Calculations on a (21$\bar{3}$0)-oriented surface of LaCo$_3$Pt$_2$ (space group P6/mmm, No. 191) with r²SCAN yield a vacuum work function of 3.41 eV.
With r²SCAN, we obtain for Ni$_2$PtGa (space group P4/mmm, No. 123) an atomic volume of 12.5 Å3/atom.
With r²SCAN, we obtain for Co$_2$P (dicobalt phosphide) (space group P4/nmm, No. 129) a net magnetic moment μ of 0.00 μ_B/atom.
With r²SCAN, we obtain for K$_2$Sc$_{12}$Ge$_3$PS$_{11}$ (space group P1, No. 1) a G-modulus of 39 GPa and a Young's modulus of 95 GPa.
With evGW0, we obtain for WSi$_2$N$_4$ (space group R$\bar{3}$m, No. 166) a calculated E$_g$ of 2.89 eV.
With r²SCAN, we obtain for Cs$_2$Cd$_2$O$_3$ (space group C2/m, No. 12) a net magnetic moment μ of 0.00 μ_B/atom.
With r²SCAN, we obtain for Gd$_2$O$_3$ (gadolinia) (space group R$\bar{3}$m, No. 166) a crystallographic density D$_x$ of 8.45 g/cm^3 and a cohesive energy of 6.93 eV/atom. When Gd2O3 (Ia-3) is measured, the density is 7.6 g/cm³ (X-ray density).
Calculations on PbVO$_3$Cl (space group Pnma, No. 62) with r2SCAN+rVV10 yield a bulk modulus B of 50 GPa.
With r²SCAN, we obtain for a (131)-oriented surface of La$_3$GaO$_6$ (space group Cmc2$_1$, No. 36) a surface energy γ of 1.09 J/m².
With r²SCAN, we obtain for 6H-perovskite Ba$_3$TiIr$_2$O$_9$ an enthalpy of formation of -2.38 eV/atom.
With derived from HSE06, and from the study of a defect (r2SCAN, against HSE06's band edges, with one trapped carrier's self-interaction removed), we obtain for Ca at the Dy position in C-type dysprosia (remark: 4f levels left out) a ΔE between dopant acceptor level E$_A$ and nearest band edge of 0.98 eV.
Calculations on BaLaMgRuO$_6$ (space group I$\bar{4}$, No. 82) with HSE06 yield a calculated smallest valence-to-conduction band separation at the same k-point of 2.60 eV.
Calculations on NaSn$_2$O$_3$(OH)$_3$ (space group Cm, No. 8) with r2SCAN+rVV10 yield an enthalpy of formation of -1.61 eV/atom.
Calculations on NaRuO$_3$ (space group R$\bar{3}$, No. 148) with r²SCAN yield a G-modulus of 38 GPa and a Young's modulus of 100 GPa.
Calculations on CaCoSi (space group P4/nmm, No. 129) with r²SCAN yield a G-modulus of 46 GPa and a Young's modulus of 111 GPa.
With r2SCAN+rVV10, we obtain for CsRh48Te8 (space group P2/m) a bulk modulus B of 50 GPa.